Calculated properties

CdF4Sr (#88) | PET-MAD-S 1.6+D3(BJ) (machine-learned potential) (remark: doubtful; without LO-TO splitting) | maximum zone-center phonon frequency (no LO-TO splitting): 377 cm-1
In4Ga2N3As3 (P3m1) | DFT (r2SCAN) | cell volume per atom: 19.8 Å³ per atom
Co2FeGa3 (#123) | AM05 (remark: doubtful: it includes the strain energy of another functional's geometry) | heat of formation: -0.27 eV atom⁻¹
F6NiPt (#148) | SevenNet-l3i5 (machine-learned potential) (remark: without LO-TO splitting) | maximum zone-center phonon frequency (no LO-TO splitting): 553 cm-1
ordered NaMg0.5Zn0.5As (#115) | DFT (PBEsol) | bulk modulus: 39 GPa
AsNbZr (#139), biaxial ε_∥ = +0.8%, (001) plane | DFT (PBEsol) (remark: without LO-TO splitting) | maximum zone-center phonon frequency (no LO-TO splitting): 276 cm-1
ClLi2O6Sc (#148) | MACE-MPA-0 (machine-learned potential) | bulk modulus: 114 GPa
GaLaLi2O4 (#121) | HSEsol | bulk modulus: 127 GPa